{"formula": "amorphous In-Ga-O with In:Ga = 3:1", "case": "O atom (bonded to 4 In at 2.09 to 2.64 Å), quenched, defect-free, sample ID 7", "xc": "r²SCAN", "remark": "such values missed their lab check; a learned potential made the glass", "¹⁷O quadrupole coupling C_Q (eQV_zz/h) [MHz]": 3.23, "η (EFG)": 0.28}
{"formula": "amorphous Ga-Zn-O with Ga:Zn = 5:1", "case": "O atom (bonded to 2 Ga and 1 Zn; 3.00 Å from the defect) at interstitial H (charge +1; as a hydroxyl; nearest metals Ga at 2.3 Å, Zn at 2.3 Å, Ga at 2.6 Å, Ga at 2.7 Å and Ga at 2.8 Å)", "xc": "r²SCAN", "remark": "such values missed their lab check; a learned potential made the glass; includes a lasting rearrangement of the glass", "¹⁷O quadrupole coupling C_Q (eQV_zz/h) [MHz]": 5.57, "η (EFG)": 0.47}
{"formula": "amorphous In-Ga-Zn oxide (In:Ga:Zn = 5:1:6)", "case": "O atom (bonded to 1 In, 1 Ga and 2 Zn; 2.85 Å from the defect) at an O vacancy (charge 0; the missing O was bonded to 2 In and 2 Zn; nearest metals In at 1.6 Å, In at 1.9 Å, Zn at 2.3 Å, Zn at 2.7 Å and Zn at 2.9 Å)", "xc": "r²SCAN", "remark": "such values missed their lab check; a learned potential made the glass", "¹⁷O quadrupole coupling C_Q (eQV_zz/h) [MHz]": -2.02, "η (EFG)": 0.74}
{"formula": "amorphous InGaZnO_x (In/Ga/Zn molar ratio 1/4/1)", "case": "O atom (bonded to 1 In and 3 Zn; 3.38 Å from the defect) at interstitial H (charge -1; as a hydroxyl; nearest metals Ga at 2.5 Å, Zn at 2.5 Å, Ga at 2.5 Å, Ga at 2.5 Å and Ga at 2.7 Å)", "xc": "HSE06 on r2SCAN geometries", "remark": "such values missed their lab check; a learned potential made the glass; metals trap two of the electrons, and in HSE06 such forms are almost never as stable as charge +1; includes a lasting rearrangement of the glass", "¹⁷O quadrupole coupling C_Q (eQV_zz/h) [MHz]": 2.11}
{"formula": "amorphous InGaZnO_x (In/Ga/Zn molar ratio 2/1/2)", "case": "O atom (bonded to 1 In, 1 Ga and 1 Zn; 2.65 Å from the defect) at an O vacancy with one H 2.3 Å away (charge -1; as H on metal; the missing O was bonded to 2 In and 1 Zn; the metals nearest to the vacant site are In at 1.6 Å, In at 1.8 Å, Zn at 2.3 Å, Zn at 2.8 Å and Zn at 3.3 Å)", "xc": "r²SCAN", "remark": "such values missed their lab check; a learned potential made the glass; metals trap two of the electrons, and in HSE06 such forms are almost never as stable as charge +1", "¹⁷O quadrupole coupling C_Q (eQV_zz/h) [MHz]": 4.46, "η (EFG)": 0.58}
{"formula": "amorphous In-Zn-O with In:Zn = 1:3", "case": "O atom (bonded to 1 In and 3 Zn; 3.28 Å from the defect) (the higher in coupling of 2 such) at an O vacancy with one H 3.7 Å away (charge -1; as H on metal; the missing O was bonded to 4 Zn; the metals nearest to the vacant site are Zn at 1.3 Å, Zn at 1.7 Å, Zn at 1.7 Å, Zn at 2.8 Å and In at 3.3 Å)", "xc": "LAK on r2SCAN geometries", "remark": "such values missed their lab check; a learned potential made the glass; it may ionize in a larger cell; metals trap two of the electrons, and in HSE06 such forms are almost never as stable as charge +1; includes a lasting rearrangement of the glass", "¹⁷O quadrupole coupling C_Q (eQV_zz/h) [MHz]": -2.55}
{"formula": "amorphous InGaZnO_x (In/Ga/Zn molar ratio 3/2/1)", "case": "O atom (bonded to 2 In, 1 Ga and 1 Zn; 3.47 Å from the defect) at an O vacancy holding one H (charge -1; as H on metal; the missing O was bonded to 2 In, 1 Ga and 1 Zn; nearest metals Ga at 1.9 Å, Zn at 2.1 Å, In at 2.2 Å, In at 2.4 Å and In at 3.6 Å)", "xc": "r²SCAN", "remark": "such values missed their lab check; a learned potential made the glass; it may ionize in a larger cell; metals trap two of the electrons, and in HSE06 such forms are almost never as stable as charge +1", "¹⁷O quadrupole coupling C_Q (eQV_zz/h) [MHz]": 2.39, "η (EFG)": 0.33}
{"formula": "amorphous InGaZnO_x (In/Ga/Zn molar ratio 4/1/1)", "case": "O atom (bonded to 4 In at 2.16 to 2.24 Å), quenched, defect-free, sample ID 7", "xc": "HSE06 on r2SCAN geometries", "remark": "such values missed their lab check; a learned potential made the glass; the sign means little, as η is near 1", "¹⁷O quadrupole coupling C_Q (eQV_zz/h) [MHz]": 1.67}
{"formula": "amorphous In-Ga-Zn oxide (In:Ga:Zn = 5:1:3)", "case": "O atom (bonded to 3 In and 1 Zn; 2.70 Å from the defect) at an O vacancy holding one H (charge -1; as H on metal; the missing O was bonded to 4 In; nearest metals In at 1.7 Å, In at 1.8 Å, In at 2.2 Å, In at 2.4 Å and Zn at 3.2 Å)", "xc": "LAK on r2SCAN geometries", "remark": "such values missed their lab check; a learned potential made the glass; it may ionize in a larger cell; metals trap two of the electrons, and in HSE06 such forms are almost never as stable as charge +1; the sign means little, as η is near 1", "¹⁷O quadrupole coupling C_Q (eQV_zz/h) [MHz]": -3.33}
{"formula": "amorphous InGaZnO_x (In/Ga/Zn molar ratio 3/1/1)", "case": "O atom (bonded to 3 In and 1 Ga; 3.01 Å from the defect) at an O vacancy (charge +2; the missing O was bonded to 3 In and 1 Zn; nearest metals In at 2.2 Å, In at 2.4 Å, Zn at 2.7 Å, In at 2.7 Å and Zn at 2.9 Å)", "xc": "r²SCAN", "remark": "such values missed their lab check; a learned potential made the glass", "¹⁷O quadrupole coupling C_Q (eQV_zz/h) [MHz]": 1.25, "η (EFG)": 0.51}
{"formula": "amorphous Ga2O3", "case": "O atom (of a hydroxyl; neighbours Ga at 1.87 Å (which has 4 O), Ga at 2.22 Å (5 O); H at 0.969 Å; 0.97 Å from the defect) at interstitial H (charge +1; as a hydroxyl; nearest metals Ga at 2.4 Å, Ga at 2.7 Å, Ga at 3.1 Å, Ga at 3.3 Å and Ga at 3.3 Å)", "xc": "HSE06 on r2SCAN geometries", "remark": "such values missed their lab check; a learned potential made the glass; the sign means little, as η is near 1", "¹⁷O quadrupole coupling C_Q (eQV_zz/h) [MHz]": 6.79, "η (EFG)": 0.99}
{"formula": "amorphous Ga-Zn oxide (Ga:Zn = 2:1)", "case": "O atom (bonded to 2 Ga and 1 Zn; 2.59 Å from the defect) at interstitial H (charge -1; as H on metal; nearest metals Ga at 1.5 Å, Ga at 2.6 Å, Ga at 2.8 Å, Ga at 3.1 Å and Zn at 3.1 Å)", "xc": "HSE06 on r2SCAN geometries", "remark": "such values missed their lab check; a learned potential made the glass; usually not the lowest form at this charge; includes a lasting rearrangement of the glass", "¹⁷O quadrupole coupling C_Q (eQV_zz/h) [MHz]": 6.01}
{"formula": "amorphous In-Ga-O with In:Ga = 1:1", "case": "O atom (bonded to 1 In and 2 Ga; 3.10 Å from the defect) at an O vacancy (charge +2; the missing O was bonded to 3 Ga; nearest metals Ga at 2.2 Å, Ga at 2.2 Å, Ga at 2.8 Å, Ga at 2.9 Å and Ga at 3.5 Å)", "xc": "r²SCAN", "remark": "such values missed their lab check; a learned potential made the glass", "¹⁷O quadrupole coupling C_Q (eQV_zz/h) [MHz]": 5.92, "η (EFG)": 0.63}
{"formula": "amorphous In-Ga oxide (In:Ga = 1:2)", "case": "O atom (bonded to 2 In and 1 Ga; 3.02 Å from the defect) at an O vacancy (charge +2; the missing O was bonded to 2 In and 1 Ga; nearest metals In at 2.1 Å, Ga at 2.2 Å, In at 2.5 Å, In at 2.9 Å and In at 3.1 Å)", "xc": "HSE06 on r2SCAN geometries", "remark": "such values missed their lab check; a learned potential made the glass; includes a lasting rearrangement of the glass", "¹⁷O quadrupole coupling C_Q (eQV_zz/h) [MHz]": 6.47}
{"formula": "amorphous InGaZnO_x (In/Ga/Zn molar ratio 2/1/3)", "case": "O atom (bonded to 3 In and 1 Zn; 2.91 Å from the defect) at an O vacancy holding one H (charge +1; as H on metal; the missing O was bonded to 2 In and 2 Zn; nearest metals Zn at 1.8 Å, In at 2.0 Å, In at 2.5 Å, Zn at 2.7 Å and In at 3.5 Å)", "xc": "HSE06 on r2SCAN geometries", "remark": "such values missed their lab check; a learned potential made the glass; the sign means little, as η is near 1", "¹⁷O quadrupole coupling C_Q (eQV_zz/h) [MHz]": -2.80}
{"formula": "amorphous In-Ga-O with In:Ga = 2:1", "case": "O atom (bonded to 2 In and 1 Ga; to 3 In and 1 Ga without the defect; 4.00 Å from the defect) at interstitial H (charge -1; as a hydroxyl; nearest metals In at 2.6 Å, In at 2.6 Å, Ga at 2.8 Å, Ga at 2.9 Å and In at 2.9 Å)", "xc": "HSE06 on r2SCAN geometries", "remark": "such values missed their lab check; a learned potential made the glass; it may ionize in a larger cell; metals trap two of the electrons, and in HSE06 such forms are almost never as stable as charge +1; includes a lasting rearrangement of the glass", "¹⁷O quadrupole coupling C_Q (eQV_zz/h) [MHz]": 5.11}
{"formula": "amorphous Ga-Zn oxide (Ga:Zn = 1:5)", "case": "O atom (bonded to 1 Ga and 3 Zn; 2.82 Å from the defect) at interstitial H (charge -1; as H on metal; nearest metals Zn at 1.6 Å, Zn at 1.7 Å, Zn at 2.7 Å, Zn at 2.9 Å and Zn at 3.0 Å)", "xc": "HSE06 on r2SCAN geometries", "remark": "such values missed their lab check; a learned potential made the glass; usually not the lowest form at this charge; includes a lasting rearrangement of the glass", "¹⁷O quadrupole coupling C_Q (eQV_zz/h) [MHz]": -2.88}
{"formula": "amorphous Ga-Zn-O with Ga:Zn = 1:2", "case": "O atom (of a hydroxyl; neighbours Ga at 1.91 Å (which has 4 O), Zn at 1.96 Å (3 O), Zn at 2.18 Å (5 O); H at 1.008 Å; 1.01 Å from the defect) at an O vacancy holding two H (charge +2; as one H on metal and a hydroxyl; the missing O was bonded to 1 Ga and 3 Zn; nearest metals Zn at 1.7 Å, Zn at 2.0 Å, Zn at 2.9 Å, Ga at 3.0 Å and Zn at 3.1 Å)", "xc": "LAK on r2SCAN geometries", "remark": "such values missed their lab check; a learned potential made the glass; includes a lasting rearrangement of the glass", "¹⁷O quadrupole coupling C_Q (eQV_zz/h) [MHz]": 4.45, "η (EFG)": 0.79}
{"formula": "amorphous Ga-Zn-O with Ga:Zn = 1:1", "case": "O atom (bonded to 2 Ga and 2 Zn; 3.46 Å from the defect) at an O vacancy holding one H (charge -1; as H on metal; the missing O was bonded to 2 Ga and 2 Zn; nearest metals Ga at 1.7 Å, Zn at 2.1 Å, Ga at 2.3 Å, Zn at 2.4 Å and Zn at 2.8 Å)", "xc": "HSE06 on r2SCAN geometries", "remark": "such values missed their lab check; a learned potential made the glass; it may ionize in a larger cell; metals trap two of the electrons", "¹⁷O quadrupole coupling C_Q (eQV_zz/h) [MHz]": -3.26}
{"formula": "amorphous InGaZnO_x (In/Ga/Zn molar ratio 1/3/2)", "case": "O atom (bonded to 1 Ga and 2 Zn; to 1 In, 1 Ga and 2 Zn without the defect; 2.73 Å from the defect) at an O vacancy with one H 2.2 Å away (charge -1; as H on metal; the missing O was bonded to 3 Ga; the metals nearest to the vacant site are Ga at 1.6 Å, Ga at 1.6 Å, Ga at 2.5 Å, Ga at 3.2 Å and Ga at 3.3 Å)", "xc": "r²SCAN", "remark": "such values missed their lab check; a learned potential made the glass; metals trap two of the electrons, and in HSE06 such forms are almost never as stable as charge +1", "¹⁷O quadrupole coupling C_Q (eQV_zz/h) [MHz]": -2.52, "η (EFG)": 0.33}
{"formula": "amorphous In2O3", "case": "O atom (bonded to 4 In at 2.12 to 2.24 Å), quenched, defect-free, sample ID 7", "xc": "HSE06 on r2SCAN geometries", "remark": "such values missed their lab check; a learned potential made the glass", "¹⁷O quadrupole coupling C_Q (eQV_zz/h) [MHz]": -1.73}
{"formula": "amorphous In-Ga-O with In:Ga = 1:5", "case": "O atom (bonded to 3 Ga; 2.77 Å from the defect) at an O vacancy (charge 0; the missing O was bonded to 4 Ga; nearest metals Ga at 1.9 Å, Ga at 1.9 Å, Ga at 2.4 Å, Ga at 2.8 Å and Ga at 3.1 Å)", "xc": "r²SCAN", "remark": "such values missed their lab check; a learned potential made the glass; includes a lasting rearrangement of the glass", "¹⁷O quadrupole coupling C_Q (eQV_zz/h) [MHz]": 5.64, "η (EFG)": 0.41}
{"formula": "amorphous InGaZnO_x (In/Ga/Zn molar ratio 1/1/4)", "case": "O atom (bonded to 1 In, 1 Ga and 1 Zn at 1.84 to 2.01 Å), quenched, defect-free, sample ID 6", "xc": "r²SCAN", "remark": "such values missed their lab check; a learned potential made the glass; the sign means little, as η is near 1", "¹⁷O quadrupole coupling C_Q (eQV_zz/h) [MHz]": 5.06, "η (EFG)": 0.97}
{"formula": "amorphous InGaZnO_x (In/Ga/Zn molar ratio 1/1/2)", "case": "O atom (bonded to 2 In and 1 Ga; 3.67 Å from the defect) at interstitial H (charge -1; as a hydroxyl; nearest metals Zn at 2.5 Å, Zn at 2.5 Å, Zn at 2.7 Å, Ga at 2.8 Å and In at 3.1 Å)", "xc": "LAK on r2SCAN geometries", "remark": "such values missed their lab check; a learned potential made the glass; it may ionize in a larger cell; metals trap two of the electrons, and in HSE06 such forms are almost never as stable as charge +1; includes a lasting rearrangement of the glass", "¹⁷O quadrupole coupling C_Q (eQV_zz/h) [MHz]": 3.44}